At the LAK on r²SCAN geometries level, a Zn atom (bonded to 4 O; 2.91 Å from the defect) at interstitial H (charge -1; as a hydroxyl; nearest metals Ga at 2.3 Å, Ga at 2.4 Å, In at 2.8 Å, In at 2.8 Å and Zn at 2.9 Å) in amorphous indium gallium zinc oxide with an atomic ratio of In:Ga:Zn = 1:1:2 (remark: such values missed their lab check; a learned potential made the glass; it may ionize in a larger cell; metals trap two of the electrons, and in HSE06 such forms are almost never as stable as charge +1; includes a lasting rearrangement of the glass) shows a QCC C_Q for Zn-67 of -22.8 MHz.

At the LAK on r²SCAN geometries level, a Zn atom (bonded to 4 O at 1.95 to 2.04 Å) in amorphous In-Ga-Zn oxide (In:Ga:Zn = 2:1:3) (defect-free, quenched sample 7) (remark: such values missed their lab check; a learned potential made the glass) shows a QCC C_Q for Zn-67 of -12.7 MHz.

According to HSE06 on r²SCAN geometries, a Zn atom (bonded to 5 O; 2.52 Å from the defect) at two interstitial H from a split H2 (charge 0; as one H on metal and a hydroxyl; the metals nearest to either H are Zn at 1.7 Å, In at 2.1 Å, Zn at 2.5 Å, Zn at 2.5 Å and In at 2.7 Å) in amorphous InGaZnO4 cooled from the melt at 270 K/ps (remark: such values missed their lab check; a learned potential made the glass) has a QCC C_Q for Zn-67 of 23.0 MHz.

At the HSE06 on r²SCAN geometries level, a Zn atom (bonded to 4 O; 3.00 Å from the defect) at an O vacancy (charge 0; the missing O was bonded to 2 Ga and 1 Zn; nearest metals Ga at 1.5 Å, Ga at 1.5 Å, Zn at 2.1 Å, Zn at 3.0 Å and Zn at 3.4 Å) in amorphous Ga-Zn oxide (Ga:Zn = 1:5) (remark: such values missed their lab check; a learned potential made the glass) shows a QCC C_Q for Zn-67 of 46.9 MHz.

At the LAK on r²SCAN geometries level, a Zn atom (bonded to 4 O; 3.36 Å from the defect) at interstitial H (charge +1; as a hydroxyl; nearest metals Ga at 2.4 Å, Ga at 2.4 Å, Ga at 2.8 Å, Ga at 3.0 Å and Ga at 3.1 Å) in Ga-Zn-O in the amorphous phase (Ga:Zn at. ratio 5:1) (remark: such values missed their lab check; a learned potential made the glass) shows a QCC C_Q for Zn-67 of -16.9 MHz.

According to LAK on r²SCAN geometries, a Zn atom (bonded to 5 O; to 4 O without the defect; 3.59 Å from the defect) at interstitial H (charge -1; as H on metal; nearest metals Ga at 1.6 Å, Zn at 1.7 Å, Zn at 2.8 Å, Ga at 3.1 Å and Zn at 3.4 Å) in amorphous Ga-Zn oxide (Ga:Zn = 1:2) (remark: such values missed their lab check; a learned potential made the glass; usually not the lowest form at this charge; includes a lasting rearrangement of the glass; the sign means little, as η is near 1) has a QCC C_Q for Zn-67 of -21.5 MHz.

At the HSE06 on r²SCAN geometries level, a Zn atom (bonded to 4 O; 4.00 Å from the defect) at interstitial H (charge -1; as a hydroxyl; nearest metals Ga at 2.5 Å, Ga at 2.7 Å, Ga at 3.1 Å, Ga at 3.3 Å and Ga at 3.3 Å) in Ga-Zn-O in the amorphous phase (Ga:Zn at. ratio 2:1) (remark: such values missed their lab check; a learned potential made the glass; metals trap two of the electrons; includes a lasting rearrangement of the glass) shows a QCC C_Q for Zn-67 of -18.0 MHz.

At the r2SCAN meta-GGA level, a Zn atom (bonded to 4 O; 3.53 Å from the defect) at an O vacancy (charge 0; the missing O was bonded to 1 In and 3 Zn; nearest metals Zn at 1.8 Å, Zn at 1.9 Å, In at 2.2 Å, Zn at 2.8 Å and Zn at 3.4 Å) in In-Zn-O in the amorphous phase (In:Zn at. ratio 1:3) (remark: such values missed their lab check; a learned potential made the glass) shows a QCC C_Q for Zn-67 of 16.6 MHz and a quadrupolar asymmetry parameter ηQ of 0.81.

According to HSE06 on r²SCAN geometries, a Zn atom (neighbours O at 1.98, 2.02 and 2.03 Å; H at 1.69 Å; nearest metal Zn at 2.86 Å; 1.69 Å from the defect) at an O vacancy holding one H (charge -1; as H on metal; the missing O was bonded to 1 Ga and 3 Zn; nearest metals Zn at 1.5 Å, Ga at 1.7 Å, Zn at 2.0 Å, Zn at 2.3 Å and Ga at 3.5 Å) in amorphous indium gallium zinc oxide with an atomic ratio of In:Ga:Zn = 1:3:6 (remark: such values missed their lab check; a learned potential made the glass; metals trap two of the electrons, and in HSE06 such forms are almost never as stable as charge +1) has a QCC C_Q for Zn-67 of 27.5 MHz and a quadrupolar asymmetry parameter ηQ of 0.34.

According to HSE06 on r²SCAN geometries, a Zn atom (bonded to 4 O; 3.85 Å from the defect) at an O vacancy (charge 0; the missing O was bonded to 3 In; nearest metals In at 1.7 Å, In at 2.1 Å, In at 3.4 Å, In at 3.6 Å and In at 3.8 Å) in In-Zn-O in the amorphous phase (In:Zn at. ratio 2:1) (remark: such values missed their lab check; a learned potential made the glass; it may ionize in a larger cell) has a QCC C_Q for Zn-67 of 23.9 MHz.

At the r2SCAN meta-GGA level, a Zn atom (neighbours O at 1.92, 1.93, 2.00 and 2.08 Å; nearest metal Zn at 2.96 Å; 2.37 Å from the defect) at interstitial H (charge +1; as a hydroxyl; nearest metals Zn at 2.4 Å, Ga at 2.4 Å, Zn at 2.6 Å, In at 2.7 Å and Ga at 2.8 Å) in amorphous indium gallium zinc oxide with an atomic ratio of In:Ga:Zn = 1:1:4 (remark: such values missed their lab check; a learned potential made the glass; includes a lasting rearrangement of the glass) shows a QCC C_Q for Zn-67 of 21.2 MHz and a quadrupolar asymmetry parameter ηQ of 0.67.

According to r²SCAN with semicore states, a Zn atom (bonded to 4 O at 1.87 to 2.11 Å) in In-Zn-O in the amorphous phase (In:Zn at. ratio 1:1) (defect-free, quenched sample 7) (remark: such values missed their lab check; a learned potential made the glass) has a QCC C_Q for Zn-67 of 37.0 MHz.